Within r²SCAN, FeZrTe (space group #216) is found to have a Fe phonon band center of 226 1/cm, a Zr phonon band center of 183 1/cm and a Te phonon band center of 155 1/cm.

Within r2SCAN+U, TmCrO3 (space group #62) is found to have a Tm phonon band center of 135 1/cm, a Cr phonon band center of 334 1/cm and an O phonon band center of 459 1/cm.

Within r²SCAN, Pr3Si2O7Cl3 (space group #4) is found to have a Pr phonon band center of 128 1/cm, a Si phonon band center of 593 1/cm, an O phonon band center of 481 1/cm and a Cl phonon band center of 172 1/cm.

Within r²SCAN, Ca2PN3 (space group #64) is found to have a Ca phonon band center of 222 1/cm, a P phonon band center of 555 1/cm and a N phonon band center of 546 1/cm.

Within r²SCAN, LaCu3Rh4O12 (space group Im-3) is found to have an average phonon frequency ⟨ω⟩ of 366 1/cm, a Debye temperature from the first moment of the phonon density of states of 703 K, a largest phonon DOS gap of 102 1/cm, a ZPE of 68.2 meV atom⁻¹ and a specific isochoric heat capacity cv at T = 298 K of 0.404 J/(g K).

LiSmEu2O4 (space group #62) was studied in r²SCAN, where its Li phonon band center equals 492 1/cm, its Sm phonon band center equals 143 1/cm, its Eu phonon band center equals 103 1/cm and its O phonon band center equals 330 1/cm.

Within r2SCAN+rVV10, LaCuSe2 (space group #14) is found to have a La phonon band center of 97 1/cm, a Cu phonon band center of 122 1/cm and a Se phonon band center of 140 1/cm.

Within r²SCAN, argyrodite Li6O(PO4)Br is found to have a Li phonon band center of 382 1/cm, a P phonon band center of 641 1/cm, an O phonon band center of 487 1/cm and a Br phonon band center of 94 1/cm.

CuAu2F8 (space group #14) was studied in r²SCAN, where its Cu phonon band center equals 204 1/cm, its Au phonon band center equals 144 1/cm and its F phonon band center equals 318 1/cm.

wolframite-type MnWO4 was studied in r2SCAN+U, where its Mn phonon band center equals 189 1/cm, its W phonon band center equals 194 1/cm and its O phonon band center equals 467 1/cm.

Within r²SCAN, AgScSeS (space group #160) is found to have an Ag phonon band center of 65 1/cm, a Sc phonon band center of 196 1/cm, a Se phonon band center of 143 1/cm and a S phonon band center of 242 1/cm.

Ga2TaSbO8 (space group Cmmm) was studied in r²SCAN, where its Ga phonon band center equals 225 1/cm, its Ta phonon band center equals 168 1/cm, its Sb phonon band center equals 239 1/cm and its O phonon band center equals 477 1/cm.